DFT results

With MS0, we obtain for Hf substituting for Zr (site 1 of 2) in ZrCo3B2 (R-3m) (1 in 6) (remark: doubtful: it includes the strain energy of another functional's geometry) a substitutional energy of -0.1 eV. With LDA, we obtain for a 2D sheet of rhombohedral CoSe (R-3m, no. 166) (2 layers) an average DOS within approximately ±0.2 eV of the Fermi level of 0.937 states/eV per atom. With HSE12s, we obtain for a neutral missing Si atom (v_{Si}) (site 1 of 3) in tetragonal Zr2RhPt3Si4 (P-4m2, no. 115) (40-atom cell) an average DOS within approximately ±0.4 eV of the Fermi level of 0.254 states/eV per atom. With SevenNet-0 (machine-learned potential), we obtain for Sr2ScO3F (P4/nmm) a lowest zone-center optical phonon frequency (negative if imaginary) of 23.60 cm-1. With GGA-PBEsol, we obtain for an orthorhombic Ta5W6Mo(001) slab (Immm, no. 71) (13.5 Å film) an average DOS within approximately ±0.2 eV of the Fermi level of 0.696 states/eV per atom. With HSE06, we obtain for an orthorhombic MgRh2Si(001) slab (Cmcm, no. 63) (14.0 Å film) a theoretical VBM–CBM gap of 0.0 eV. Calculations on monoclinic CdHgTeS (Cc, no. 9) with B3PW91 yield a theoretical VBM–CBM gap of 1.1 eV. With optB88-vdW, we obtain for an orthorhombic SrS3(100) slab (Aea2, no. 41) (10.1 Å film) an ionization potential (IP) of 4.7 eV. Calculations on the (100) surface of CaMgGe (Pnma) (11.1 Å film) with optB86b-vdW yield an E_vac − E_CBM of 2.4 eV. Calculations on In incorporated on the Sr sublattice (In_{Sr}) (6-fold site) in tetragonal Sr3SiO5 (P4/ncc, no. 130) (1 in 12) with r²SCAN yield a substitutional energy of 4.6 eV. Calculations on orthorhombic TiTa5W6 (Immm, no. 71) with GGA-PBEsol yield a lowest zone-center optical phonon frequency (negative if imaginary) of 112.4 cm-1. With GGA-PBEsol, we obtain for an orthorhombic Nb3B4(010) slab (Immm, no. 71) (8.2 Å film) a surface formation energy of 4.0 J m-2.